DFT results

formula, space group, theory, result
Hg2SeS, P1, MACE-MPA-0+D3(BJ) (machine-learned potential), shear modulus (Hill average) 13.71 GPa; Young's modulus (Hill average) 35.18 GPa; highest zone-centre vibration of the computed cell 311.1 cm⁻¹; energy of mixing from HgSe and HgS in the P3221 structure 2.173 meV/atom; Poisson's ratio (Hill average) 0.283; longitudinal speed of sound in a polycrystal 2.313 km/s
Ag2Sc3Cd, P4/mmm, PET-MAD-S 1.6 (machine-learned potential), shear modulus (Hill average) 36.25 GPa; Young's modulus (Hill average) 93.67 GPa; elastic constant C11 104.3 GPa; elastic constant C12 62.48 GPa; elastic constant C13 59.66 GPa; elastic constant C33 103.7 GPa
AgAlSiTe3Se, P1, PET-OMAD-S (machine-learned potential), shear modulus (Hill average) 18.74 GPa; Young's modulus (Hill average) 47.15 GPa; highest zone-centre vibration of the computed cell 379.6 cm⁻¹; energy of mixing from AgAlSiTe4 and AgAlSiSe4 in the I-4 structure 7.015 meV/atom; Poisson's ratio (Hill average) 0.258; longitudinal speed of sound in a polycrystal 3.306 km/s
SnCaAg2Cl6, R3, DFT (PBEsol), shear modulus (Hill average) 6.23 GPa; Young's modulus (Hill average) 17.72 GPa; elastic constant C11 47.07 GPa; elastic constant C12 34.87 GPa; elastic constant C13 35.02 GPa